DFT results

trigonal Ba<sub>2</sub>CdI<sub>3</sub>Br<sub>3</sub> in P31m, gap: HSE06, wavelength: 589, thickness: 500 by r2SCAN+rVV10 with independent particles and HSE06's gap => high-frequency dielectric constant ε<sub>∞</sub> in the independent-particle approximation 4.35
tetragonal Ca<sub>2</sub>RhH<sub>5</sub> in I4mm by r2SCAN with independent particles and r2SCAN's gap => high-frequency dielectric constant ε<sub>∞</sub> in the independent-particle approximation 7.12, variation of the optical absorption onset with polarisation 0.14 eV